First-principles data

Calculations on the reaction HfCl4 → HfCl3* + Cl* at a full inhibitor layer of 1-hexene (bound by BuCHCH2 → C6H11* + ½ H2; 2.7 per nm²), less one molecule per cell, on bare Cu(111) surface (10 Pa gas pressure, 1.48 nm² cell) with transition-state theory on optB88-vdW//r2SCAN+rVV10 (remark: not checked against measurements; the inhibitors move aside, over an unknown barrier; the product can fall back, so it assumes a further step that takes 1 s; with estimated vibrations) yield a log10 of the net rate per site in s⁻¹, ignoring competing reactions (150 °C) of -2.3, a log10 of the net rate per site in s⁻¹, ignoring competing reactions (250 °C) of -2.4 and a log10 of the net rate per site in s⁻¹, ignoring competing reactions (350 °C) of -3.8. With transition-state theory on optB88-vdW//r2SCAN+rVV10, we obtain for the reaction Ru(EtCp)2 → C14H17Ru* + H* (by C-H scission, on the surface's metal atoms; Ru(EtCp)2 = bis(ethylcyclopentadienyl)ruthenium) at a full inhibitor layer of diethyl sulfide (bound by Et2S → C2H5S* + C2H5*; 2.2 per nm²), less one molecule per cell, on bare (100) face of TiN (10 Pa gas pressure, 1.78 nm² cell) (remark: not checked against measurements; assumes that the H is carried off; no saddle was found; other bonds change too; the inhibitors move aside, over an unknown barrier; the products lie above the transition state; with estimated vibrations) a log10 of the net rate per site in s⁻¹, ignoring competing reactions (150 °C) of -0.1, a log10 of the net rate per site in s⁻¹, ignoring competing reactions (250 °C) of 0.3 and a log10 of the net rate per site in s⁻¹, ignoring competing reactions (350 °C) of 0.1. Calculations on the reaction [C2H3O2]* + TiCl4 → Cl* + [C2H3O2]TiCl3* at a full inhibitor layer of acetic acid (bound by AcOH → C2H3O2* + ½ H2; 7.6 per nm²), less one molecule per cell, on bare Ru(0001) surface (10 Pa gas pressure, 1.57 nm² cell) with transition-state theory on optB88-vdW//r2SCAN+rVV10 (remark: not checked against measurements; from a constrained structure, not a true saddle; the product can fall back, so it assumes a further step that takes 1 s; with estimated vibrations) yield a log10 of the net rate per site in s⁻¹, ignoring competing reactions (150 °C) of 2.3. Calculations on the reaction [C4H9S]* + Hf(NMe2)4 → NMe2* + [C4H9S]Hf(NMe2)3 (Hf(NMe2)4 = tetrakis(dimethylamido)hafnium) at a full inhibitor layer of butanethiol (bound by BuSH → C4H9S* + H*; 0.8 per nm²) on bare amorphous HfO2 (1.19 nm² cell, gas at 10 Pa) with transition-state theory on r2SCAN+rVV10 (remark: not checked against measurements; in the adsorbed product the ligand only bridges to the surface; no saddle was found; one patch of a glass that a learned potential made; the products lie above the transition state; with estimated vibrations) yield a log10 of the net rate per site in s⁻¹, ignoring competing reactions (150 °C) of -17.6, a log10 of the net rate per site in s⁻¹, ignoring competing reactions (250 °C) of -10.0 and a log10 of the net rate per site in s⁻¹, ignoring competing reactions (350 °C) of -4.8. Calculations on the reaction WF6 → WF5* + F* at a full inhibitor layer of acetic acid (bound by AcOH → C2H3O2* + ½ H2; 7.4 per nm²), less one molecule per cell, on bare W(110) surface (10 Pa gas pressure, 1.48 nm² cell) with transition-state theory on optB88-vdW//r2SCAN+rVV10 (remark: not checked against measurements; from a constrained structure, not a true saddle; the adsorbed precursor is ionized, so this holds only at about one per cell; the inhibitors move aside, over an unknown barrier; the product can fall back, so it assumes a further step that takes 1 s; with estimated vibrations) yield a log10 of the net rate per site in s⁻¹, ignoring competing reactions (250 °C) of -13.5, a log10 of the net rate per site in s⁻¹, ignoring competing reactions (400 °C) of -13.3 and a log10 of the net rate per site in s⁻¹, ignoring competing reactions (550 °C) of -13.1. Calculations on the reaction O-H* + Ir(acac)3 → O-Ir(acac)2* + Hacac (Ir(acac)3 = tris(acetylacetonato)iridium) at a full inhibitor layer of (dimethylamino)trimethylsilane (bound by SiMe3(NMe2) + H* → SiC3H9* + C2H7N; 0.7 per nm²) on methyl-terminated amorphous SiO2 with residual OH (2.8 Si-CH3 and 1.4 OH per nm²), a model of SiOCH (10 Pa gas pressure, 1.45 nm² cell) with transition-state theory on HSE06-D3(BJ)//r2SCAN+rVV10 (remark: not checked against measurements; crowded by its periodic images; one patch of a glass that a learned potential made; the slab may have a lower form; with estimated vibrations) yield a log10 of the net rate per site in s⁻¹, ignoring competing reactions (250 °C) of -20.2 and a log10 of the net rate per site in s⁻¹, ignoring competing reactions (350 °C) of -16.9.